{"formula": "the third transition state in the aqueous cleavage of the Si-N bond of Si(NH2)2-NH in the ring Si(NH2)2NH(SiH2NH) (a cluster model of silicon nitride) by water (helped by H3PO4)", "case": "3 further explicit waters, etchant at 1 mol/L, associative path; at this point: H transfer", "xc": "B3LYP-D4/C-PCM", "Si–N(leaving group) distance [Å]": 1.840, "absolute value of the imaginary frequency [cm^-1]": 345}
{"formula": "Zn_Hf near the a-HfO2/a-InGa3Zn2O8 interface", "case": "interface 1, depth 1.7 Å into a-HfO2, 6 oxygen neighbors", "xc": "TASK", "remark": "one site in one model; a metastable level in HSE06; involves a charge at which the stack's own anions bond to each other; not converged with the cell's size; the same calculation in HSE06 missed its lab check", "E_t − E_v (0/-1), a-InGa3Zn2O8 [eV]": 1.51}
{"formula": "gas-phase dissociative ionization e⁻ + GaMe(OSiMe3) → Ga(OSiMe3) + CH3⁺ + 2 e⁻", "xc": "CCSD(T)//ωB97X-D3(BJ)", "remark": "not checked against measurements", "0 K thermochemical threshold energy [eV]": 10.56}
{"formula": "MgZn3Se4", "sg": "P-43m", "case": "Co substitutional on Zn (CoZn), alloy with ordered site occupancies", "xc": "r2SCAN with HSE06 band edges", "remark": "a charge may not be stable; this method missed its lab check", "max. stable charge state q [e]": 1}
{"formula": "amorphous In-Ga-Zn oxide (In:Ga:Zn = 5:1:3)", "case": "O atom (bonded to 2 In and 2 Zn; 3.94 Å from the defect) at an O vacancy holding two H (charge +2; as one H on metal and a hydroxyl; the missing O was bonded to 2 In, 1 Ga and 1 Zn; nearest metals In at 2.2 Å, Zn at 2.2 Å, In at 2.3 Å, Ga at 2.3 Å and In at 3.4 Å)", "xc": "HSE06 on r2SCAN geometries", "remark": "such values missed their lab check; a learned potential made the glass", "C_Q(¹⁷O) [MHz]": -2.22}
{"formula": "bare RuO2(110)", "case": "etch step CH3F(g) → CH3 (on 1 Ru) + F (on 1 Ru) (CH3F breaking its C-F bond), 1.18 nm² cell", "xc": "rev-vdW-DF2//r2SCAN+rVV10", "remark": "not checked against measurements; its electronic state is in doubt; r2SCAN+rVV10's magnetism here may be an artefact", "binding energy of the reactant on the surface before reaction (negative if bound) [eV]": -0.75, "reaction energy referenced to the separated reactants [eV]": -0.74}
{"formula": "GaP", "sg": "F-43m", "case": "struck Ga lattice atom, 144-atom simulation box at 0 K, one trajectory at recoil energy 17.2 eV, 4 bonded P neighbours, knock-on along [-1 -0.72 0.65] at 11° to the direction towards one of them, P atom 2.3 Å forward along the recoil axis and 0.5 Å off it", "xc": "r2SCAN molecular dynamics", "E_kin of the PKA at 650.77 fs [eV]": 0.36}
{"formula": "fluorinated α-Al2O3(0001), with 10.2 F per nm²", "case": "ligand transfer F* + SiBr4 → Br* + SiFBr3, which hands Br to a top Al atom (originally bonded to 2 O and 2 F), 1.37 nm² cell", "xc": "RPBE//r2SCAN+rVV10", "remark": "r2SCAN+rVV10 missed its lab check on barriers; the starting site has a lower form", "activation energy from the adsorbed state [eV]": 0.75, "energy of the transition state relative to the isolated reactants [eV]": 1.35, "E_a,rev (from the adsorbed products) [eV]": 1.16, "E_a,overall (largest rise from any state to a later one, incl. desorption) [eV]": 1.35}